| compound | symmetry | system | theory | result |
|---|---|---|---|---|
| BiLa2Te | R-3m, no. 166 | substitutional selenium on the tellurium site (Se_Te), 1 in every 7 substituted | DFT-r2SCAN | D(E) averaged from about 0.4 eV below to about 0.4 eV above EF 0.473 states/eV per atom |
| WReS4 | Pmmn | sheet, 2 layers | vdW-DF3-opt2 | D(E) averaged from about 0.2 eV below to about 0.2 eV above EF 0.454 states/eV per atom |
| Zr4PtZn | C2/m | (100) surface, 10.9 Å film | DFT-PBEsol | vacuum work function 3.92 eV |
| Mg2Rh | I4/mcm | Ag substituting for Mg, 1 in 16 | mTASK | D(E) averaged from about 0.4 eV below to about 0.4 eV above EF 0.373 states/eV per atom |